When AsAlN2 (space group P3m1) is calculated with GGA-PBEsol, the density is 3.970 g/cm^3, the average distance from each atom to its closest neighbor is 1.915 angstrom, the cell parameter a is 3.106 angstrom, the c-axis length is 13.01 angstrom and the ⟨d$_{NN}$⟩ (As site, 4-fold coordination) is 2.291 angstrom.

We ran GGA-PBE on ordered Hf$_{0.5}$Ti$_{0.5}$Si$_{0.75}$Ge$_{0.25}$ (space group Pm) (+1.8% shear deformation between [001] and [010]) and found that its density of states N(E) averaged over approximately E$_F$ ± 0.2 eV is 0.284 states/eV per atom, its elastic strain energy is 2.310 meV/atom and its shear component of the stress tensor is 2.499 GPa.

When alpha-Cd$_3$O$_6$Te (ε$_{biax}$ = +3% in the (010) plane, all other strains zero) is calculated with GGA-PBEsol, the average distance from each atom to its closest neighbor is 2.054 angstrom, the shortest O–X distance (X in the first shell) is 1.962 angstrom and the first-shell O bond distance (max.) is 1.982 angstrom.

When N$_6$Nb$_3$Ta$_2$Zr (space group Cm) (-1.5% uniaxial strain parallel to [001]) is calculated with GGA-PBEsol, the cell parameter a is 12.20 angstrom, the b is 2.996 angstrom, the c-axis length is 7.444 angstrom, the density is 10.70 g/cm^3, the average distance from each atom to its closest neighbor is 2.169 angstrom and the shortest Nb–X distance (X in the first shell) is 2.173 angstrom.

When ordered Cs$_{0.5}$Na$_{0.5}$H (space group R$\bar{3}$m) is calculated with GGA-PBEsol (remark: without LO-TO splitting), the highest optical phonon frequency at Γ is 793 cm⁻¹.

We ran PET-MAD-S 1.6 (machine-learned potential) on ordered Cd$_{0.5}$Hg$_{0.5}$Te (space group P3m1) (P3m1 ordering, 25% unlike pairs) and found that its average volume per atom is 35 Å3/atom.

When BaCsI$_3$ (space group Pm$\bar{3}$m) is calculated with GGA-PBE (remark: without LO-TO splitting), the highest optical phonon frequency at Γ is 113 cm⁻¹.

We ran MACE-MPA-0 (machine-learned potential) on GaIn$_4$N$_6$Sc (space group C2/m) and found that its bulk modulus is 167 GPa.

When InO$_7$ScZn$_4$ (space group P6$_3$/mmc) is calculated with GGA-PBE, the modulus of rigidity (Hill average) is 47.82 GPa, the polycrystalline Young's modulus (Hill) is 128.2 GPa, the c$_{11}$ is 211.3 GPa, the c$_{12}$ is 125.0 GPa and the c$_{13}$ is 81.76 GPa.

When PtNiSi2 (space group Pmc21) (+2.4% uniaxial strain along [010]) is calculated with vdW-DF-cx, the density of states N(E) averaged over approximately E$_F$ ± 0.2 eV is 0.284 states/eV per atom.

When C$_2$SiTa (space group P3m1) (ε$_{biax}$ = +1.5% in the (0001) plane, all other strains zero) is calculated with GGA-PBE, the elastic strain energy is 7.056 meV/atom and the direction-averaged in-plane stress σ$_{ip}$ (positive for tension) is 6.635 GPa.

When CuGeO$_2$ (space group P4/nmm) is calculated with r²SCAN, the average volume per atom is 14 Å3/atom.

When Fe5AgF12 (space group Cmmm) is calculated with r²SCAN, the maximum local spin moment is 3.920 Bohr magnetons.

When Ga$_2$Pd$_3$Sb$_2$ (space group C2/m) is calculated with PET-OMat-S (machine-learned potential), the bulk modulus is 91 GPa.

When Cu3In2ScO6 (space group P-3m1) is calculated with GGA-PBEsol (remark: without LO-TO splitting), the highest optical phonon frequency at Γ is 729 cm⁻¹.

When GeSb2Se4 (space group I-4m2) is calculated with GGA-PBE, the average volume per atom is 27 Å3/atom.